{"formula": "Fe2Pt3PdNi2", "sg": "Pmm2", "case": "-2.4% uniaxial strain along [001], other dimensions held", "xc": "PBEsol", "average nearest-neighbor distance ⟨dNN⟩ [Å]": 2.559, "distance from palladium to the closest atom in its first coordination shell [Å]": 2.574, "maximum distance from Pd to its first-shell neighbors [Å]": 2.717}
{"formula": "NbW2C2N", "sg": "P3m1", "case": "+3% biaxial strain in the (0001) plane, other dimensions held", "xc": "LDA", "average nearest-neighbor distance ⟨dNN⟩ [Å]": 2.211, "distance from nitrogen to the closest atom in its first coordination shell [Å]": 2.201, "maximum distance from N to its first-shell neighbors [Å]": 2.284}
{"formula": "Ga₂STe₂", "case": "2D sheet", "xc": "PBE", "average nearest-neighbor distance ⟨dNN⟩ [Å]": 2.651, "z_max − z_min of the atomic positions [Å]": 6.594, "a-axis lattice constant [Å]": 3.841, "average distance from the Ga site to the atoms in its nearest-neighbour shell [Å]": 2.694}
{"formula": "Sb₂Te₃ (antimony(III) telluride)", "sg": "R-3m", "case": "(0001) biaxial strain, ε∥ = -1.5%, ε⊥ = 0", "xc": "PBE+D3(BJ)", "average nearest-neighbor distance ⟨dNN⟩ [Å]": 3.014, "distance from antimony to the closest atom in its first coordination shell [Å]": 2.986, "maximum distance from Sb to its first-shell neighbors [Å]": 3.125}
{"formula": "ordered W₀.₂₅Mo₀.₇₅S₀.₂₅Te₁.₇₅", "sg": "Pm", "case": "+2.25% [010]/[001] shear strain", "xc": "r²SCAN+D3(BJ)", "average nearest-neighbor distance ⟨dNN⟩ [Å]": 2.678, "distance from tungsten to the closest atom in its first coordination shell [Å]": 2.576, "maximum distance from W to its first-shell neighbors [Å]": 2.953}
{"formula": "TiW₂NbO₈", "sg": "Pmmm", "case": "at the lattice parameters of TiV₂NbO₈", "xc": "PBE", "average nearest-neighbor distance ⟨dNN⟩ [Å]": 1.942, "mean bond length between the W site and its 6 nearest neighbours [Å]": 1.984}
{"formula": "TaIrTe₄ (tantalum iridium telluride)", "case": "2D sheet, strained -0.5% along both in-plane axes", "xc": "r²SCAN", "average nearest-neighbor distance ⟨dNN⟩ [Å]": 2.696, "z_max − z_min of the atomic positions [Å]": 4.003, "distance from tellurium to the closest atom in its first coordination shell [Å]": 2.646, "maximum distance from Te to its first-shell neighbors [Å]": 2.892}
{"formula": "GeTaVS₆", "case": "2D sheet, at the lattice parameters of SnTaVS₆", "xc": "LDA", "average nearest-neighbor distance ⟨dNN⟩ [Å]": 2.376, "z_max − z_min of the atomic positions [Å]": 2.677, "mean bond length between the Ge site and its 6 nearest neighbours [Å]": 2.455}
{"formula": "Mn₅CdS", "sg": "P4/mmm", "case": "at the lattice parameters of Mn₅CdSe", "xc": "PBEsol", "average nearest-neighbor distance ⟨dNN⟩ [Å]": 2.451, "mean bond length between the S site and its 8 nearest neighbours [Å]": 2.351}
{"formula": "Nb₂CO₂", "case": "2D sheet", "xc": "PBEsol", "average nearest-neighbor distance ⟨dNN⟩ [Å]": 2.102, "z_max − z_min of the atomic positions [Å]": 4.619, "a-axis lattice constant [Å]": 3.103, "mean bond length between the Nb site and its 6 nearest neighbours [Å]": 2.133}
{"formula": "CuPb₄Se₄S₄", "sg": "R3m", "case": "(0001) biaxial strain, ε∥ = +2.4%, ε⊥ = 0", "xc": "PBE", "average nearest-neighbor distance ⟨dNN⟩ [Å]": 2.613, "distance from selenium to the closest atom in its first coordination shell [Å]": 2.506, "maximum distance from Se to its first-shell neighbors [Å]": 2.857}
{"formula": "α-silicon nitride", "sg": "P31c", "case": "+3% [1-100]/[0001] shear strain", "xc": "PBE", "average nearest-neighbor distance ⟨dNN⟩ [Å]": 1.739, "distance from silicon to the closest atom in its first coordination shell [Å]": 1.726, "maximum distance from Si to its first-shell neighbors [Å]": 1.768}
{"formula": "In5AlP6", "sg": "Cm", "case": "+3% uniaxial strain along [001], other dimensions held", "xc": "r²SCAN", "average nearest-neighbor distance ⟨dNN⟩ [Å]": 2.514, "distance from aluminum to the closest atom in its first coordination shell [Å]": 2.399, "maximum distance from Al to its first-shell neighbors [Å]": 2.453}
{"formula": "α-tin monoselenide", "sg": "Pnma", "case": "+1.2% [001]/[100] shear strain", "xc": "rVV10", "average nearest-neighbor distance ⟨dNN⟩ [Å]": 2.813, "distance from tin to the closest atom in its first coordination shell [Å]": 2.811, "maximum distance from Sn to its first-shell neighbors [Å]": 2.854}
{"formula": "AuCu₉Ga₂", "sg": "P3m1", "xc": "PBE", "average nearest-neighbor distance ⟨dNN⟩ [Å]": 2.586, "a-axis lattice constant [Å]": 2.730, "cell parameter along the c axis [Å]": 25.09, "mean bond length between the Ga site and its 12 nearest neighbours [Å]": 2.673}
{"formula": "Pb₂CGe", "sg": "Cm", "case": "(100) biaxial strain, ε∥ = -3%, ε⊥ = 0", "xc": "PBEsol", "average nearest-neighbor distance ⟨dNN⟩ [Å]": 2.387, "distance from carbon to the closest atom in its first coordination shell [Å]": 2.213, "maximum distance from C to its first-shell neighbors [Å]": 2.305}